Within LAK on r2SCAN geometries, an In atom (bonded to 5 O; 3.89 Å from the defect) at interstitial H (charge +1; as a hydroxyl; nearest metals Zn at 2.7 Å, Zn at 2.7 Å, Zn at 2.7 Å, Zn at 3.5 Å and In at 3.8 Å) in a-InGaZnO4 (low density, 5.24 g/cc) (remark: such values missed their lab check, which had only other elements; a learned potential made the glass) is found to have a ¹¹⁵In C_Q of 232 MHz.